Relaxed structures from a DFT study of Nb on Si's site at the Si core of the 90° Shockley partial in SiC (F-43m)

They can include metastable forms and reference structures, such as a clean host or a free molecule. Learned potentials proposed many of the starting structures, and made any amorphous part.

The defect in the dipole's cell (C288NbSi287, charge +2, net moment 1 μB), relaxed in r2SCAN:
576
Lattice="15.0888 -15.1411 0.0158 16.9147 15.1411 -0.0209 0 0 12.3218" pbc="T T T"
C 12.054 -10.415 0.01
Si 13.836 -9.779 0.009
C 8.441 -7.883 0.018
C 13.823 -7.882 0.007
Si 15.609 -7.255 0.006
C 15.645 -5.363 0.005
C 20.927 -5.382 0.006
Si 22.7 -4.785 0.022
Si 6.591 -4.705 0.01
Si 12.096 -4.717 0.003
Si 17.435 -4.735 0.002
C 22.753 -2.901 0.023
C 27.842 -2.916 0.006
C 6.511 -2.807 0.008
Si 2.851 -2.203 0.001
C 2.621 -0.311 0.023
C 14.305 -0.311 -0.001
Si 6.042 0.367 0.025
C 16.284 2.213 -0.004
C 27.268 2.158 0.005
Si 18.087 2.844 -0.007
Si 29.043 2.828 -0.007
Si 12.837 2.908 -0.002
C 18.155 4.734 0
C 23.549 4.68 0.028
C 12.868 4.768 0.004
Si 25.351 5.325 0.005
Si 14.633 5.382 0.002
Si 19.951 5.352 0.004
C 9.339 7.245 -0.004
C 14.634 7.257 0.005
C 19.964 7.252 0.002
Si 11.103 7.857 0.018
Si 16.398 7.888 -0.001
Si 21.752 7.88 0.007
C 11.079 9.717 0.046
C 16.357 9.774 -0.005
C 21.725 9.787 -0.002
Si 12.824 10.357 0.005
Si 18.117 10.405 -0.009
Si 10.948 0.511 0.121
Si 23.546 2.753 0.065
Si 24.522 -2.323 0.169
C 25.057 -0.5 0.605
Si 8.838 0.548 1.14
C 26.59 -0.493 1.316
C 9.463 -2.736 1.399
C 13.053 -12.935 1.545
Si 14.812 -12.295 1.549
C 14.738 -10.406 1.548
C 20.032 -10.372 1.532
Si 16.504 -9.771 1.547
C 11.131 -7.889 1.547
C 16.491 -7.885 1.545
C 21.775 -7.882 1.538
Si 12.931 -7.257 1.548
Si 18.262 -7.251 1.543
Si 23.545 -7.289 1.549
C 12.967 -5.351 1.548
C 18.293 -5.37 1.543
Si 20.068 -4.753 1.545
Si 9.365 -4.699 1.518
Si 14.778 -4.73 1.546
C 20.151 -2.87 1.539
C 3.779 -2.826 1.542
C 14.887 -2.835 1.546
Si 16.707 -2.204 1.538
Si 11.393 -2.134 1.526
C 22.173 -0.382 1.489
C 16.943 -0.317 1.524
Si 18.77 0.311 1.497
Si 30.17 0.312 1.509
C 3.26 2.226 1.533
C 13.659 2.229 1.539
C 18.964 2.199 1.527
C 8.456 2.336 1.46
Si 20.799 2.802 1.533
Si 4.98 2.903 1.516
Si 15.439 2.857 1.538
Si 10.215 2.968 1.524
C 15.498 4.74 1.541
C 20.847 4.707 1.542
C 26.244 4.665 1.539
C 10.222 4.805 1.537
Si 6.695 5.408 1.507
Si 11.995 5.392 1.544
Si 17.278 5.368 1.54
C 22.663 7.248 1.55
C 17.286 7.258 1.54
Si 13.747 7.877 1.546
Si 19.064 7.884 1.54
C 13.71 9.751 1.548
C 19.027 9.78 1.535
Si 15.457 10.396 1.536
Si 20.799 10.415 1.532
C 15.364 12.281 1.522
Si 17.098 12.928 1.521
C 16.89 14.821 1.515
Si 11.131 -9.81 1.552
Si 7.54 -7.245 1.56
C 23.541 -5.445 1.558
C 7.541 -5.299 1.552
Si 25.29 -4.836 1.625
Si 21.926 -2.272 1.553
Si 26.962 -2.329 1.554
Si 5.537 -2.166 1.554
C 5.323 -0.273 1.608
C 11.777 -0.282 1.581
Si 3.463 0.344 1.562
Si 13.531 0.344 1.552
Si 26.269 2.724 1.551
Si 22.654 5.322 1.567
C 11.988 7.248 1.556
C 25.261 -2.994 1.714
C 24.385 2.106 1.656
Si 23.921 0.231 1.869
C 9.201 -0.147 2.895
Nb 8.5 -2.054 3.035
C 29.278 -0.336 3.009
Si 21.344 0.268 3.018
Si 27.399 0.264 2.962
Si 7.579 2.958 3.008
C 7.58 4.803 3.042
C 15.714 -12.927 3.088
Si 17.46 -12.284 3.091
C 12.051 -10.423 3.089
C 17.395 -10.403 3.086
Si 13.833 -9.783 3.087
Si 19.147 -9.759 3.08
C 8.441 -7.887 3.097
C 13.823 -7.887 3.086
C 19.132 -7.89 3.082
Si 15.609 -7.257 3.085
Si 20.894 -7.272 3.08
Si 10.238 -7.248 3.086
C 15.646 -5.366 3.084
C 20.903 -5.417 3.085
C 10.261 -5.31 3.075
Si 22.669 -4.844 3.092
Si 6.605 -4.682 3.096
Si 12.091 -4.709 3.088
Si 17.435 -4.736 3.083
C 22.676 -3.02 3.089
C 27.845 -2.902 3.102
C 12.181 -2.802 3.096
C 17.538 -2.848 3.08
C 6.465 -2.74 3.096
Si 2.841 -2.205 3.088
Si 14.048 -2.189 3.09
Si 19.331 -2.224 3.077
C 2.621 -0.312 3.087
C 14.307 -0.305 3.108
C 19.549 -0.336 3.056
Si 0.814 0.324 3.07
Si 16.12 0.328 3.084
Si 10.95 0.413 3.088
C 16.291 2.213 3.077
C 21.66 2.155 3.096
C 27.244 2.163 3.064
C 5.833 2.333 3.065
C 11.047 2.277 3.06
Si 18.094 2.841 3.073
Si 29.031 2.817 3.06
Si 12.817 2.882 3.075
C 18.158 4.732 3.078
C 23.546 4.679 3.129
C 12.855 4.751 3.083
Si 25.351 5.32 3.087
Si 9.343 5.408 3.072
Si 14.627 5.373 3.081
Si 19.955 5.35 3.082
C 14.629 7.249 3.085
C 9.337 7.255 3.082
C 19.967 7.254 3.08
Si 11.106 7.852 3.101
Si 16.394 7.883 3.08
Si 21.757 7.884 3.086
C 11.088 9.701 3.129
C 16.353 9.77 3.076
C 21.732 9.801 3.076
Si 12.823 10.36 3.094
Si 18.112 10.401 3.074
C 18.01 12.292 3.064
Si 14.459 12.916 3.055
Si 5.998 0.482 3.201
Si 23.534 2.753 3.186
Si 24.356 -2.348 3.267
C 23.845 -0.514 3.731
Si 8.127 0.53 4.264
C 22.306 -0.503 4.405
C 26.734 -0.381 4.547
C 8.44 2.329 4.546
C 13.038 -12.939 4.622
Si 14.805 -12.3 4.627
C 14.734 -10.409 4.628
C 20.032 -10.369 4.627
Si 11.15 -9.787 4.63
Si 16.502 -9.774 4.626
C 11.141 -7.876 4.626
C 16.488 -7.888 4.626
C 21.777 -7.881 4.621
Si 12.937 -7.252 4.626
Si 18.259 -7.255 4.622
Si 23.546 -7.28 4.637
Si 7.539 -7.247 4.639
C 12.972 -5.351 4.624
C 18.288 -5.377 4.624
C 23.543 -5.428 4.644
C 7.542 -5.305 4.633
Si 20.062 -4.767 4.623
Si 9.367 -4.708 4.629
Si 14.781 -4.731 4.625
C 20.137 -2.894 4.621
C 3.763 -2.842 4.637
C 14.892 -2.839 4.626
Si 21.908 -2.329 4.611
Si 26.957 -2.272 4.632
Si 5.507 -2.168 4.643
Si 16.708 -2.204 4.622
C 16.942 -0.318 4.622
Si 3.411 0.338 4.642
Si 18.749 0.315 4.603
Si 30.147 0.309 4.57
Si 13.47 0.353 4.648
C 3.256 2.227 4.619
C 13.646 2.229 4.621
C 18.951 2.204 4.617
Si 20.779 2.817 4.621
Si 26.339 2.803 4.637
Si 4.978 2.909 4.617
Si 10.206 2.919 4.595
Si 15.436 2.853 4.617
C 15.495 4.737 4.621
C 20.839 4.717 4.627
C 26.279 4.709 4.622
C 10.215 4.774 4.608
Si 22.647 5.333 4.65
Si 6.697 5.405 4.593
Si 11.988 5.38 4.625
Si 17.277 5.365 4.619
C 11.985 7.239 4.638
C 17.285 7.254 4.62
C 22.66 7.254 4.631
Si 13.746 7.871 4.627
Si 19.063 7.879 4.62
C 13.712 9.742 4.628
C 19.023 9.773 4.614
Si 15.456 10.396 4.616
Si 20.794 10.407 4.618
C 15.362 12.285 4.602
Si 17.098 12.929 4.603
C 16.886 14.823 4.583
Si 25.299 -4.824 4.683
C 25.276 -2.974 4.739
C 9.46 -2.757 4.682
Si 11.35 -2.143 4.655
C 5.172 -0.293 4.679
C 11.6 -0.259 4.691
C 24.558 2.14 4.741
Si 24.988 0.257 4.953
C 7.838 -0.286 5.98
Si 21.518 0.258 6.048
Si 8.299 -2.147 6.136
C 19.637 -0.339 6.102
C 29.36 -0.339 6.126
Si 27.565 0.263 6.081
C 21.692 2.156 6.138
C 5.876 2.253 6.142
Si 7.584 2.944 6.104
C 7.579 4.791 6.127
Si 9.344 5.394 6.148
Si 14.464 12.907 6.144
C 15.709 -12.927 6.169
Si 17.455 -12.282 6.17
C 12.054 -10.415 6.172
C 17.395 -10.399 6.167
Si 13.835 -9.779 6.17
Si 19.146 -9.743 6.161
C 8.441 -7.885 6.179
C 13.823 -7.883 6.168
C 19.138 -7.872 6.162
Si 10.241 -7.255 6.169
Si 15.609 -7.255 6.167
Si 20.906 -7.253 6.161
C 15.645 -5.364 6.167
C 20.927 -5.383 6.166
C 10.273 -5.335 6.159
Si 22.7 -4.785 6.183
Si 6.591 -4.707 6.176
Si 12.096 -4.719 6.165
Si 17.435 -4.735 6.164
C 22.753 -2.901 6.184
C 27.841 -2.917 6.168
C 6.51 -2.808 6.165
C 12.207 -2.82 6.17
C 17.542 -2.846 6.162
Si 2.849 -2.202 6.179
Si 14.05 -2.197 6.168
Si 19.342 -2.222 6.153
C 2.616 -0.311 6.188
C 14.297 -0.312 6.169
Si 0.802 0.324 6.162
Si 16.105 0.327 6.155
Si 6.04 0.368 6.178
C 16.282 2.213 6.16
C 27.268 2.157 6.166
C 11.069 2.347 6.152
Si 18.086 2.843 6.156
Si 23.546 2.753 6.226
Si 29.042 2.828 6.154
Si 12.832 2.906 6.159
C 18.154 4.733 6.162
C 23.549 4.68 6.19
C 12.865 4.766 6.165
Si 25.351 5.324 6.166
Si 14.632 5.381 6.163
Si 19.951 5.352 6.166
C 9.338 7.243 6.158
C 14.633 7.255 6.166
C 19.964 7.251 6.163
Si 11.103 7.856 6.18
Si 16.397 7.887 6.161
Si 21.751 7.88 6.168
C 11.079 9.716 6.208
C 16.356 9.773 6.157
C 21.724 9.786 6.157
Si 12.824 10.356 6.166
Si 18.116 10.405 6.155
C 18.014 12.296 6.15
Si 24.522 -2.324 6.33
Si 10.939 0.51 6.28
C 25.057 -0.5 6.766
Si 8.803 0.519 7.347
C 26.589 -0.493 7.477
C 9.403 -2.738 7.621
C 22.173 -0.383 7.65
C 8.45 2.32 7.626
C 13.053 -12.935 7.707
Si 14.812 -12.294 7.71
C 14.738 -10.406 7.709
C 20.032 -10.37 7.69
Si 11.131 -9.809 7.714
Si 16.505 -9.771 7.707
C 11.13 -7.888 7.711
C 16.491 -7.885 7.706
C 21.776 -7.883 7.698
Si 12.93 -7.257 7.71
Si 18.262 -7.252 7.704
Si 23.545 -7.29 7.711
Si 7.541 -7.24 7.721
C 12.966 -5.352 7.71
C 18.293 -5.371 7.704
C 23.541 -5.445 7.719
C 7.546 -5.301 7.709
Si 20.068 -4.753 7.706
Si 9.362 -4.675 7.676
Si 14.776 -4.732 7.708
C 20.151 -2.87 7.7
C 3.816 -2.816 7.717
C 14.885 -2.838 7.711
Si 21.926 -2.273 7.714
Si 26.962 -2.329 7.715
Si 5.595 -2.155 7.732
Si 11.337 -2.156 7.691
Si 16.705 -2.205 7.701
C 11.732 -0.294 7.748
C 16.941 -0.319 7.687
Si 3.465 0.347 7.719
Si 13.503 0.34 7.718
Si 18.769 0.311 7.659
Si 30.169 0.313 7.671
C 3.262 2.228 7.692
C 13.646 2.224 7.701
C 18.964 2.199 7.689
Si 26.269 2.724 7.713
Si 20.799 2.803 7.694
Si 4.98 2.908 7.673
Si 15.432 2.854 7.701
Si 10.205 2.955 7.688
C 15.495 4.738 7.702
C 20.847 4.708 7.704
C 26.244 4.665 7.7
C 10.219 4.796 7.699
Si 22.654 5.324 7.729
Si 6.695 5.407 7.668
Si 11.991 5.386 7.705
Si 17.277 5.369 7.701
C 11.986 7.244 7.717
C 17.288 7.259 7.702
C 22.665 7.25 7.71
Si 13.746 7.875 7.708
Si 19.068 7.888 7.701
C 13.709 9.75 7.71
C 19.036 9.786 7.697
Si 15.456 10.395 7.698
Si 20.812 10.424 7.697
C 15.363 12.28 7.686
Si 17.098 12.928 7.686
C 16.888 14.821 7.678
Si 25.289 -4.836 7.786
C 5.337 -0.264 7.768
C 24.386 2.106 7.817
C 25.261 -2.995 7.875
Si 23.921 0.231 8.03
C 9.086 -0.277 9.078
Si 27.399 0.264 9.123
C 15.716 -12.926 9.249
C 17.395 -10.402 9.247
Si 13.833 -9.783 9.248
Si 19.148 -9.759 9.241
C 13.823 -7.886 9.248
C 19.132 -7.89 9.243
Si 15.609 -7.257 9.246
Si 20.895 -7.272 9.24
Si 10.235 -7.238 9.247
C 15.646 -5.367 9.246
C 20.903 -5.417 9.245
C 10.255 -5.303 9.236
Si 12.081 -4.708 9.249
Si 17.435 -4.737 9.244
C 22.676 -3.02 9.25
C 17.54 -2.849 9.241
Si 2.857 -2.202 9.249
Si 19.331 -2.224 9.238
Si 8.585 -2.112 9.19
C 2.627 -0.309 9.247
C 19.55 -0.336 9.216
C 29.277 -0.336 9.171
Si 0.816 0.325 9.23
Si 16.112 0.327 9.242
Si 21.345 0.268 9.179
C 11.016 2.242 9.222
C 16.287 2.212 9.237
C 27.244 2.163 9.225
C 5.828 2.345 9.226
Si 18.092 2.842 9.233
Si 29.031 2.818 9.221
Si 12.796 2.863 9.238
Si 7.581 2.958 9.177
C 12.846 4.738 9.244
C 18.159 4.735 9.239
C 7.58 4.802 9.204
Si 25.351 5.323 9.248
Si 9.343 5.406 9.234
Si 14.621 5.367 9.243
Si 19.957 5.356 9.243
C 14.627 7.245 9.246
C 9.337 7.254 9.243
C 19.975 7.263 9.241
Si 16.394 7.883 9.241
Si 21.768 7.899 9.246
C 16.356 9.77 9.237
C 21.759 9.827 9.237
Si 18.118 10.404 9.234
C 18.02 12.295 9.225
Si 14.458 12.916 9.216
Si 17.461 -12.282 9.251
C 12.051 -10.422 9.25
C 8.441 -7.885 9.258
Si 22.669 -4.844 9.252
Si 6.646 -4.65 9.255
C 27.843 -2.903 9.263
C 12.162 -2.804 9.256
C 6.641 -2.673 9.253
Si 14.031 -2.193 9.25
C 14.292 -0.308 9.266
Si 10.87 0.361 9.262
C 21.661 2.156 9.257
Si 23.535 2.754 9.346
C 23.546 4.68 9.29
Si 11.106 7.851 9.262
C 11.088 9.7 9.29
Si 12.823 10.36 9.255
Si 24.356 -2.348 9.427
Si 5.991 0.504 9.352
C 23.845 -0.514 9.892
Si 8.124 0.525 10.435
C 22.307 -0.503 10.565
C 26.733 -0.38 10.708
Si 30.148 0.31 10.73
C 8.44 2.324 10.714
C 16.887 14.824 10.742
C 13.038 -12.938 10.783
Si 14.806 -12.299 10.787
C 14.735 -10.409 10.789
C 20.032 -10.366 10.789
Si 11.149 -9.785 10.791
Si 16.502 -9.774 10.788
C 11.14 -7.873 10.786
C 16.489 -7.888 10.787
C 21.777 -7.878 10.781
Si 12.936 -7.25 10.787
Si 18.259 -7.256 10.783
Si 23.546 -7.279 10.798
Si 7.54 -7.241 10.798
C 18.288 -5.378 10.785
C 23.543 -5.428 10.805
C 7.546 -5.303 10.796
C 12.97 -5.35 10.784
Si 20.062 -4.767 10.783
Si 25.299 -4.824 10.844
Si 9.359 -4.673 10.786
Si 14.779 -4.731 10.784
C 20.137 -2.894 10.781
C 3.801 -2.831 10.783
C 14.89 -2.84 10.781
C 9.398 -2.736 10.781
Si 21.908 -2.329 10.772
Si 26.956 -2.272 10.792
Si 5.566 -2.157 10.783
Si 11.303 -2.154 10.811
Si 16.707 -2.205 10.78
C 5.186 -0.286 10.836
C 16.941 -0.319 10.778
Si 3.416 0.343 10.799
Si 13.454 0.347 10.805
Si 18.749 0.315 10.761
C 3.257 2.229 10.78
C 13.64 2.225 10.78
C 18.952 2.204 10.776
Si 20.779 2.818 10.781
Si 26.339 2.804 10.798
Si 4.978 2.913 10.783
Si 10.201 2.915 10.759
Si 15.431 2.851 10.777
C 15.494 4.736 10.781
C 20.84 4.719 10.788
C 26.279 4.71 10.783
C 10.215 4.771 10.77
Si 22.647 5.336 10.81
Si 6.697 5.408 10.754
Si 11.986 5.377 10.786
Si 17.277 5.366 10.78
C 11.985 7.238 10.799
C 17.288 7.256 10.78
C 22.663 7.257 10.792
Si 13.746 7.87 10.787
Si 19.067 7.884 10.781
C 13.712 9.742 10.788
C 19.033 9.78 10.774
Si 15.456 10.396 10.775
Si 20.808 10.416 10.774
C 15.362 12.286 10.761
Si 17.098 12.93 10.759
C 25.276 -2.974 10.9
C 11.583 -0.27 10.852
C 24.558 2.141 10.902
Si 24.988 0.258 11.114
C 7.822 -0.279 12.143
Si 8.294 -2.134 12.224
Si 21.518 0.258 12.208
Si 27.565 0.263 12.242
C 15.709 -12.927 12.329
Si 17.455 -12.282 12.332
C 17.395 -10.399 12.328
Si 19.147 -9.743 12.324
C 19.138 -7.873 12.324
Si 10.24 -7.251 12.327
Si 20.906 -7.252 12.322
C 10.271 -5.328 12.315
C 12.208 -2.819 12.318
C 17.542 -2.845 12.321
Si 14.053 -2.194 12.32
Si 19.342 -2.221 12.313
C 19.636 -0.339 12.262
C 29.36 -0.339 12.286
Si 0.804 0.324 12.32
Si 16.108 0.327 12.31
C 21.692 2.156 12.298
C 5.876 2.254 12.307
C 11.077 2.352 12.313
Si 7.584 2.95 12.262
C 7.578 4.796 12.288
Si 9.344 5.397 12.308
C 18.016 12.297 12.301
Si 14.465 12.908 12.303
